According to r2SCAN+rVV10, MoCl5 adsorbed on a full inhibitor layer of pivalic acid (bound by tBuCOOH + OH* → C5H9O2* + H2O; 2.8 per nm²) on a-SiO2 slab with 4.1 surface OH per nm² (1.45 nm² supercell) (remark: not checked against measurements; one patch of a glass that a learned potential made; the slab has a lower form) has an adsorption energy of the intact molecule, negative when bound of -0.93 eV.
At the optB88-vdW//r2SCAN+rVV10 level, the reaction Ti(NMe2)4 → C8H23N4Ti* + H* (by C-H scission; Ti(NMe2)4 = tetrakis(dimethylamido)titanium) at a full inhibitor layer of acetic acid (bound by AcOH → C2H3O2* + ½ H2; 7.6 per nm²), less one molecule per cell, on clean Ru(0001) (1.57 nm² supercell) (remark: not checked against measurements) shows a TS energy relative to separated reactants of 0.63 eV, an activation energy from the adsorbed state of 1.39 eV and a transition-state destabilization by the inhibitor (positive if raised), inhibited minus uninhibited surface at their respective best sites of 3.17 eV.
According to HSE06 on r2SCAN geometries, one impact of a neutral 25 eV Ar atom on monolayer of MoS2 (incident along the normal, aimed at a point 0.1 Å from the middle of the widest gap between the top atoms, on a line that passes 1.73 Å from S at the top and 1.87 Å from S at the top, slab at 0 K, at the moment of the greatest force on the projectile) (remark: not checked against measurements; one trajectory, not a mean) has an E_pot relative to the resting slab plus the isolated projectile of 10.94 eV.
At the r²SCAN level, an In atom (bonded to 5 O; to 4 O without the defect; 2.76 Å from the defect) at interstitial H (charge -1; as a hydroxyl; nearest metals In at 2.4 Å, In at 2.5 Å, In at 2.8 Å, In at 2.9 Å and In at 2.9 Å) in amorphous indium gallium zinc oxide with an atomic ratio of In:Ga:Zn = 4:1:1 (remark: such values missed their lab check, which had only other elements; a learned potential made the glass; it may ionize in a larger cell; metals trap two of the electrons, and in HSE06 such forms are almost never as stable as charge +1; includes a lasting rearrangement of the glass) shows a C_Q (e²qQ/h) of ¹¹⁵In of -128 MHz and an EFG asymmetry parameter η of 0.88.
According to optB88-vdW//rev-vdW-DF2, IrF adsorbed on Si-terminated IrSi(011) (axes b < a < c) (remark: the same calculation in rev-vdW-DF2 missed its lab check) has a ΔEf (vs. Ir(s), HF(g), H2(g)) of 0.46 eV.
According to scalar-relativistic CCSD(T), an isolated B⁰–Hg⁰ atom pair (zero of energy at infinitely separated atoms, lowest electronic state obtained) (remark: not checked against measurements) has an interaction energy ΔE_int at 1.1 Å of 32.76 eV, an interaction energy ΔE_int at 1.2 Å of 21.12 eV, an interaction energy ΔE_int at 1.3 Å of 13.62 eV, an interaction energy ΔE_int at 1.4 Å of 8.698 eV, an interaction energy ΔE_int at 1.5 Å of 5.495 eV and an interaction energy ΔE_int at 1.6 Å of 3.348 eV.
According to HSE06, an oxygen divacancy in monoclinic hafnium dioxide (space group P21/c, no. 14) (charge +1, spin 1/2, on the O site with 4 Hf at a mean 2.20 Å and the O site with 3 Hf at a mean 2.08 Å, about C1 symmetry, nucleus: O with 4 Hf at 2.16 to 2.27 Å, 6.05 Å from the atom with the most spin) has a p contribution to the site's PAW-sphere spin magnetisation of 0.005 electrons.
According to HSE06-D3//r2SCAN+rVV10, SiMe3(NMe2) adsorbed on hydroxylated β-Ga2O3(010), with 5.8 terminal OH and 5.8 bridging OH per nm² (coverage 0.73 per nm², intact) (remark: not checked against measurements) has an adsorption energy (negative if bound) of -0.97 eV.
At the a collision-limit estimate on CCSD(T)//PBE0-D3(BJ) level, the gas-phase reaction [Mg(OH)2]2 → 2 Mg(OH)2 (remark: not checked against measurements) shows a log10 of the upper-bound first-order rate constant (s⁻¹) in the high-pressure limit at 200 °C of -13.0, a log10 of the upper-bound first-order rate constant (s⁻¹) in the high-pressure limit at 300 °C of -7.5 and a log10 of the upper-bound first-order rate constant (s⁻¹) in the high-pressure limit at 400 °C of -3.6.
According to optB88-vdW//rev-vdW-DF2, the elementary step AlH3* → AlH2* + H* at the Al/Sc-terminated (111) surface of Al3Sc (remark: this method puts whole depositions too far uphill) has a reaction energy at infinite separation of the adsorbed species of -0.39 eV.
According to LAK + defect scattering theory, a N interstitial defect in RhSi (rhodium silicide) (space group Pnma, no. 62) (remark: not checked against measurements; only the initial slope, as a whole at.% may add far less) has an isotropic average of the dilute-limit defect resistivity per at.% of 315 μΩ cm per at.%.
At the r²SCAN level, interstitial O in 4H-SiC (space group P63mc) (4H polytype, charge 0, on the C site with 4 Si at 1.88 to 1.90 Å) shows a Bader charge on a single Si atom at 5.0 Å from the defect centre of 2.74 e.
At the scalar-relativistic CCSD(T) level, an isolated La⁰–Tl⁰ atom pair (zero of energy at infinitely separated atoms, lowest electronic state obtained) (remark: not checked against measurements) shows an interaction energy ΔE_int at 1.1 Å of 241.5 eV.
At the a mean-field microkinetic model on r2SCAN+rVV10//rev-vdW-DF2 (worse than guessing on published processes) level, thermal (plasma-free) ALD of Ir on Ir(111), IrH(PF3)4 + H2O2 chemistry (doses: 10 Pa for 2 s then 100 Pa for 10 s, with 5 s purges) (remark: this model missed its lab check; self-limited growth; the precursor alone deposits more if its residues can form a compound) shows a net number of Ir atoms deposited per unit area per cycle at 400 °C of 1.5 atoms/nm².
According to r2SCAN+rVV10, Si0.5Ge0.5(100), with OH on each dimer's Si and H on its Ge, on alternate sides of the row, after replacing 1.6 OH per nm² by F (1.23 nm² surface cell) (remark: one random arrangement of the alloy) has a N_broken (back bonds, per cell) of 0.0.
At the ωB97M-V/SMD//B3LYP-D4 level, the first transition state in the aqueous cleavage of the Si-O bond of Si(NH2)3-OSiH3 (a cluster model of silicon oxynitride) by F⁻ (3 further explicit waters, etchant at 1 mol/L, associative path; at this point: Si-F forms) shows a bond order (Wiberg) of the Si–O linkage to the departing fragment of 0.65, an IAO charge on the central Si atom of 1.77 e, a net atomic charge of the leaving O from IAO population analysis of -1.03 e and a Wiberg index for the partially formed Si-F bond of 0.14.